Calculated properties

Calculations on thermal ALD of HfSi on Si-terminated HfSi(210) (axes b < c < a) from HfCpCl3, then SiH4 (doses: 10 Pa for 2 s then 100 Pa for 10 s, with 5 s purges) with a mean-field microkinetic model on rev-vdW-DF2 (worse than guessing on published processes) (remark: this model missed its lab check; the model has no sink for the precursor's carbon, so any that stays limits growth; no growth of HfSi, with solid SiC favoured; that may be false, as this functional puts deposition too far uphill) yield a net Hf GPC at 100 °C of 0.00 atoms/nm², a net Si GPC at 100 °C of 0.00 atoms/nm², a net Hf GPC at 200 °C of 0.00 atoms/nm², a net Si GPC at 200 °C of 0.00 atoms/nm², a net Hf GPC at 300 °C of 0.00 atoms/nm² and a net Si GPC at 300 °C of 0.00 atoms/nm².

With a mean-field microkinetic model on r2SCAN+rVV10//rev-vdW-DF2 (worse than guessing on published processes), we obtain for thermal ALD of HfN on Hf/N-terminated HfN(100) from Hf(N(CH3)2)4, then NH3 (doses: 10 Pa for 2 s then 100 Pa for 10 s, with 5 s purges) (remark: this model missed its lab check; the model lacks some of a nitride's states, so a lack of growth may be false; growth from the precursor alone may be false; the model has no sink for the precursor's carbon, so any that stays limits growth; saturation is unsure, as dense layers rebuild the surface; no growth of HfN; that may be false, as this functional puts deposition too far uphill) a net Hf GPC at 100 °C of 0.00 atoms/nm², a net N GPC at 100 °C of 0.00 atoms/nm², a net Hf GPC at 200 °C of 0.0082 atoms/nm² and a net N GPC at 200 °C of 0.011 atoms/nm².